amorphous GaZnO_x (Ga/Zn = 2/1), Ga atom (bonded to 4 O; 4.00 Å from the defect) at an O vacancy holding two H (charge 0; as two H on metals; the missing O was bonded to 3 Ga; nearest metals Ga at 1.6 Å, Ga at 2.2 Å, Ga at 3.1 Å, Zn at 3.2 Å and Ga at 3.3 Å) | DFT (r2SCAN) (remark: such values missed their lab check; a learned potential made the glass) | ⁷¹Ga QCC (C_Q) -15.0 MHz | asymmetry ηQ of the quadrupole coupling tensor 0.43
wurtzite GaN (P63mc), Al on Ga's site next to a vacancy of Ga, charge -2, spin 1/2, about C1 symmetry, nucleus: Ga with 4 N at 1.92 to 1.96 Å, 1.92 Å from the atom with the most spin | DD-PBE0 on HSE06 geometries (remark: the isotropic part lacks core polarization) | isotropic hyperfine parameter a(⁶⁹Ga) -97.7 MHz | ⁶⁹Ga anisotropic hyperfine parameter b (A∥ = a + 2b) 0.99 MHz
C11b WSi₂ with P substituted on W sites at the (103)[010] symmetric tilt grain boundary, one impurity atom per 1.00 nm² | DFT-PBEsol (remark: not checked against measurements) | energy change on moving the solute from a substitutional site in bulk WSi₂ to the most stable segregation site -1.45 eV
HI/Mo₃Si(110) (Si-terminated) | r2SCAN+rVV10//rev-vdW-DF2 (remark: the same calculation in rev-vdW-DF2 missed its lab check on binding energies; some starts fell apart, so it may be short-lived) | Gibbs free energy change on adsorption (harmonic) at 200 °C and 10 Pa 0.52 eV | Gibbs free energy change on adsorption (harmonic) at 300 °C and 10 Pa 0.74 eV | Gibbs free energy change on adsorption (harmonic) at 400 °C and 10 Pa 0.95 eV
P-doped stepped Mo(321) (one dopant atom on the Mo site 0.7 Å below the surface) | r2SCAN+rVV10 on rescaled rev-vdW-DF2 geometries (remark: the same calculation in rev-vdW-DF2 missed its lab check on pure metals) | substitution energy of P for Mo (P referenced to gas-phase PH₃ minus 3/2 H₂, Mo to solid Mo) -1.92 eV | E_seg (vs. equivalent site 4.0 Å deep, negative when this site is preferred) -2.02 eV
the second intermediate in the aqueous cleavage of the Si-Si bond of SiH3-SiH3 (a cluster model of silicon) by water (helped by NH3), 3 further explicit waters, etchant at 1 mol/L, associative path; at this point: with the bond broken and a new group on the center | B3LYP-D4/C-PCM | Si–Si_LG distance (LG: leaving group) 4.257 Å | internuclear separation R(Si–O) of the new bond 1.660 Å | bond angle between the newly attached and departing groups 41 deg
anatase (TiO₂), N_O-N_O associate, charge +2, atom: O with 3 Ti at 1.87 to 1.96 Å, 2.8 Å from the defect | HSE06 ΔSCF on r2SCAN geometries (remark: such values missed their lab check) | change in oxygen 1s binding energy from its perfect-crystal value 0.58 eV
clean (0001) surface of ruthenium, reaction C4H9S* + NH3 → BuSH + NH2* at a full inhibitor layer of butanethiol (bound by BuSH → C4H9S* + ½ H2; 5.7 per nm²), slab cell with a surface area of 1.57 nm² | RPBE//r2SCAN+rVV10 (remark: r2SCAN+rVV10 missed its lab check on layers' densities and losses; a higher saddle may lie on the way) | transition-state energy relative to the separated reactants 2.36 eV